Simulation summary

We ran LAK on r2SCAN geometries on an O atom (bonded to 1 Ga and 3 Zn; to 1 Ga and 2 Zn without the defect; 3.58 Å from the defect) at interstitial H (charge -1; as a hydroxyl; nearest metals Ga at 2.4 Å, Zn at 2.5 Å, Zn at 2.5 Å, Zn at 2.7 Å and Zn at 2.7 Å) in a-GaZnO (Ga:Zn = 1:2) (remark: such values missed their lab check; a learned potential made the glass; metals trap two of the electrons, and in HSE06 such forms are almost never as stable as charge +1; includes a lasting rearrangement of the glass) and found that its ¹⁷O quadrupolar coupling constant C_Q is -2.86 MHz.

We ran HSE06 on r2SCAN geometries on an O atom (bonded to 1 Ga and 3 Zn at 1.89 to 2.18 Å) in a-InGaZnO (In:Ga:Zn = 2:1:3) (defect-free, quenched sample 5) (remark: such values missed their lab check; a learned potential made the glass; the sign means little, as η is near 1) and found that its ¹⁷O quadrupolar coupling constant C_Q is -1.16 MHz.

When an O atom (bonded to 2 Ga and 1 Zn; 2.98 Å from the defect) at interstitial H (charge -1; as a hydroxyl; nearest metals Ga at 2.3 Å, Ga at 2.3 Å, Zn at 3.0 Å, Ga at 3.0 Å and Ga at 3.1 Å) in a-GaZnO (Ga:Zn = 5:1) is calculated with DFT-r2SCAN (remark: such values missed their lab check; a learned potential made the glass; the structure isn't a minimum in HSE06; metals trap two of the electrons), the ¹⁷O quadrupolar coupling constant C_Q is 5.88 MHz and the quadrupolar asymmetry parameter ηQ is 0.21.

We ran LAK on r2SCAN geometries on an O atom (bonded to 3 In and 1 Ga; 2.41 Å from the defect) at an O vacancy (charge +2; the missing O was bonded to 2 In, 1 Ga and 1 Zn; nearest metals In at 2.1 Å, Ga at 2.2 Å, In at 2.3 Å, Zn at 2.6 Å and In at 3.2 Å) in a-InGaZnO (In:Ga:Zn = 2:3:1) (remark: such values missed their lab check; a learned potential made the glass) and found that its ¹⁷O quadrupolar coupling constant C_Q is -2.69 MHz.

We ran HSE06 on r2SCAN geometries on an O atom (bonded to 2 Ga and 1 Zn; 3.08 Å from the defect) at interstitial H (charge -1; as a hydroxyl; nearest metals Zn at 2.3 Å, Ga at 2.4 Å, Zn at 2.9 Å, Ga at 2.9 Å and Ga at 3.1 Å) in a-GaZnO (Ga:Zn = 2:1) (remark: such values missed their lab check; a learned potential made the glass; metals trap two of the electrons; includes a lasting rearrangement of the glass) and found that its ¹⁷O quadrupolar coupling constant C_Q is 5.58 MHz.

We ran DFT-r2SCAN on an O atom (bonded to 4 In; 2.73 Å from the defect) at an O vacancy holding two H (charge 0; as two H on metals; the missing O was bonded to 2 In and 2 Zn; nearest metals Zn at 2.0 Å, In at 2.1 Å, Zn at 2.5 Å, In at 2.7 Å and In at 3.4 Å) in amorphous In-Zn oxide (In:Zn = 1:1) (remark: such values missed their lab check; a learned potential made the glass; the structure isn't a minimum in HSE06) and found that its ¹⁷O quadrupolar coupling constant C_Q is -2.44 MHz and its quadrupolar asymmetry parameter ηQ is 0.77.

When an O atom (bonded to 4 Zn; 3.48 Å from the defect) at interstitial H (charge -1; as a hydroxyl; nearest metals Zn at 2.4 Å, Zn at 2.5 Å, Zn at 2.5 Å, Zn at 2.8 Å and Zn at 3.1 Å) in a-GaZnO (Ga:Zn = 1:5) is calculated with LAK on r2SCAN geometries (remark: such values missed their lab check; a learned potential made the glass; it may ionize in a larger cell; metals trap two of the electrons, and in HSE06 such forms are almost never as stable as charge +1), the ¹⁷O quadrupolar coupling constant C_Q is -1.86 MHz.

When an O atom (bonded to 3 In and 1 Ga; 2.86 Å from the defect) at an O vacancy (charge 0; the missing O was bonded to 2 In and 2 Ga; nearest metals Ga at 1.6 Å, In at 2.1 Å, Ga at 2.2 Å, In at 2.4 Å and Ga at 3.4 Å) in a-InGaO (In:Ga = 2:1) is calculated with HSE06 on r2SCAN geometries (remark: such values missed their lab check; a learned potential made the glass; the structure isn't a minimum in HSE06), the ¹⁷O quadrupolar coupling constant C_Q is -2.75 MHz.